Calculated properties

[SevenNet-l3i5 (machine-learned potential)] Nb₅C₂N₃ in R3̄m, #166: E_form = -0.78 eV/atom
[rev-vdW-DF2] In₂VPO₈ in Amm2, #38, +1.2% biaxial strain in the (001) plane: E_strained − E_unstrained = 2.264 meV per atom, average in-plane stress (σxx + σyy)/2 (tensile > 0) = 2.252 GPa
[DFT-PBEsol] ZrWTi2C4 in R-3m, -1.5% biaxial strain in the (0001) plane: lattice constant a = 3.063 angstrom, unit-cell edge length c = 30.84 angstrom, density ρ = 8.323 g/cm^3, average nearest-neighbor distance ⟨dNN⟩ = 2.165 angstrom, minimum first-shell coordination distance d_min of Ti = 2.141 angstrom, largest Ti–ligand distance in the first coordination shell = 2.174 angstrom
[PBE+D3(BJ)] ordered AlSe₀.₇₅S₀.₂₅ in P3m1, #156, +1.6% biaxial strain in the (0001) plane: mh* (harmonic average over directions) = 0.440 m0, E_strained − E_unstrained = 3.950 meV per atom, average in-plane stress (σxx + σyy)/2 (tensile > 0) = 1.769 GPa
[PET-OMat-S (machine-learned potential)] W4Ti in R-3m (remark: without LO-TO splitting): highest optical phonon frequency at Γ = 277 cm-1
[DFT-PBE] ZrPb₂O₆ in C222, #21: E_form = -1.39 eV/atom
[SevenNet-0+D3(BJ) (machine-learned potential)] MgZnSc₄O₈ in F4̄3m, #216: speed of sound (longitudinal, polycrystalline) = 7.625 km s⁻¹, S-wave velocity of the polycrystalline material = 3.961 km s⁻¹, ΘD (elastic) = 576.7 K
[DFT-PBE] rutile-type SiO₂: E_form = -2.56 eV/atom; vs lab value: formation enthalpy -874.4 kJ/mol (stishovite, 298 K)
[PBE+D3(BJ)] AuAlSe₂ in Pmn2₁, #31, -2.4% uniaxial strain along [100]: largest Se–ligand distance in the first coordination shell = 2.614 angstrom, average strain perpendicular to the loading direction = 1.194 %
[LAK] CoRhPdSn in F4̄3m, #216, at 15 GPa: magnetic moment = 0.54 μ_B/atom
[DFT (LDA)] Ti₃Ta₃Al₂C₄ in P3̄m1, #164, +1.5% shear strain between [1-100] and [0001]: calculated energy band gap = 0.00 eV
[DFT-r2SCAN] MnCuAl₂ in P4/mmm, #123: magnetic moment = 0.69 μ_B/atom
[DFT-PBEsol] ScHfMo₂Ga₂ in Amm2, #38, +1.5% uniaxial strain along [010] (remark: doubtful: the average over energy may be far from the value at the Fermi level itself, and can even change the other way): N(E) within ~0.4 eV of EF = 0.721 states/eV per atom
[PBE+D3(BJ)] NbSSe in R3m, on the lattice of ReSSe: N(E) within ~0.2 eV of EF = 1.055 states/eV per atom, Fermi-surface average of vF = 1.946 10⁵ m/s
[DFT-PBE] Sr2Bi2O4BrCl in Amm2, -0.75% biaxial strain in the (001) plane: mean atomic volume = 21.4 Å³ per atom
[DFT-r2SCAN] Pd4GeSi in P-6: E_form = -0.62 eV/atom